r2SCAN on HSE06 geometries gives a Mn dopant on a Si site (Mn$_{\mathrm{Si}}$) in β-silicon nitride (charge +1, spin 1, about Cs symmetry, nucleus: Mn with 4 N at 1.74 to 1.78 Å, part of the defect and with the most spin) (remark: not checked against measurements) a quadrupole coupling eQVzz/h of ⁵⁵Mn of -22.7 MHz.
HSE06 hybrid DFT gives Mn on Ga's site in wurtzite GaN in P63mc (charge 0, spin 2, about C3v symmetry, nucleus: Mn with 4 N at 1.91 to 2.01 Å, part of the defect and with the most spin) (remark: not checked against measurements) a quadrupole coupling eQVzz/h of ⁵⁵Mn of 109 MHz and a field-gradient asymmetry η of 0.00.
DD-PBE0 on HSE06 geometries predicts that Mn on a lattice site (Mn$_{\mathrm{Si}}$) in diamond cubic silicon in Fd$\bar{3}$m (charge -2, spin 5/2, about Td symmetry, nucleus: Mn with 4 Si at 2.43 to 2.44 Å, part of the defect and with the most spin) (remark: not checked against measurements) has a quadrupole coupling eQVzz/h of ⁵⁵Mn of 0.00 MHz.
HSE06 hybrid DFT gives a Mn dopant on a Ga site (Mn$_{\mathrm{Ga}}$) in monoclinic IGZO (InGaZnO$_4$) in P2/m (Ga and Zn ordered in rows, charge +1, spin 3/2, about Cs symmetry, nucleus: Mn with 5 O at 1.78 to 2.02 Å, part of the defect and with the most spin) (remark: not checked against measurements) a quadrupole coupling eQVzz/h of ⁵⁵Mn of 40.2 MHz and a field-gradient asymmetry η of 0.50.